DFT results

Within HSE06 on r2SCAN+rVV10 geometries, Al in place of Hf at the 180° domain wall on (010) in polar orthorhombic (Pca21) Hf0.5Zr0.5O2 (with the tetragonal pattern kept and the polar layers in register, cations ordered in planes that alternate along c, at +1% biaxial strain across the polar axis, charge -1, defect at (0, 0, 0) of the non-polar parent's cell, one defect per 53 Å² of wall, wall moving with oxygen staying in its cation tetrahedron) (remark: not checked against measurements) is found to have a barrier for the same area of wall without the defect of 0.206 eV.
Within PBEsol on r2SCAN+rVV10 geometries, Gd in place of Hf paired with a vacancy of O at the 180° domain wall on (010) in polar orthorhombic (Pca21) HfO2 (with the tetragonal pattern kept and the polar layers in register, charge +1, defect at (0, 0, 0) and (0.25, -0.25, 0.25) of the non-polar parent's cell, 3-fold O site, one defect per 53 Å² of wall, wall moving with oxygen staying in its cation tetrahedron) (remark: not checked against measurements) is found to have a barrier for the same area of wall without the defect of 0.234 eV.